Simulation summary

Task: estimate the HSE06 result for Co on Ga's site in zinc-blende GaP [F-43m] (charge -1, 3 unpaired electrons) (remark: its small supercell probably lowers the symmetry).
Answer: minimum principal value of the onsite force-constant tensor Φ_ii of the cobalt atom 10.0 eV/Å², middle eigenvalue of the on-site force-constant matrix of Co 10.4 eV/Å² and on-site IFC of Co (stiffest axis) 10.4 eV/Å²

Task: estimate the scalar-relativistic r2SCAN result for the titanium–ruthenium neutral-atom pair in isolation (lowest-lying state found, rV(r)/(Z_1Z_2) in atomic units) (remark: not checked against measurements).
Answer: φ(r = 0.6 Å) 0.0401, φ(r = 0.7 Å) 0.0264 and φ(r = 0.8 Å) 0.0168

Task: estimate the PBEsol on HSE06 geometries result for iridium replacing silicon in quartz (SiO2) [P3_221] (charge 0, spin 3/2, about C1 symmetry, nucleus: Ir with 4 O at 1.84 to 1.86 Å, part of the defect and with the most spin).
Answer: site spin magnetisation (Voronoi-cell integration) 1.729 electrons

Task: estimate the HSE06-D3(BJ)//r2SCAN+rVV10 result for the reaction O-H* + Hf(NMe2)4 → O-Hf(NMe2)3* + HNMe2 (Hf(NMe2)4 = tetrakis(dimethylamido)hafnium) at a full inhibitor layer of trimethoxy(propyl)silane (bound by Si(nPr)(OMe)3 + H* → SiC5H13O2* + CH4O; 2.0 per nm²), less one molecule per cell, on amorphous WO3 slab with a surface OH density of 4.1 per nm², modeling the native oxide on tungsten (1.46 nm² supercell) (remark: not checked against measurements; from a constrained structure, not a true saddle; one patch of a glass that a learned potential made).
Answer: transition-state level, with the zero of energy at the separated reactants -0.91 eV, activation energy from the adsorbed state 0.22 eV and inhibitor-induced shift in transition-state energy (inhibited minus uninhibited surface, each at its best site) 0.34 eV